First-principles data

[Zn(OH)(H2O)5]+ in aqueous media (octahedral coordination, spin singlet) was studied in ωB97M-V/SMD//B3LYP-D4 with no outer waters, where its WBO(Zn–OH) equals 0.23, its min. Zn–O(aqua) Wiberg bond order (WBO) equals 0.09 and its WBI_max(Zn–OH₂) equals 0.10.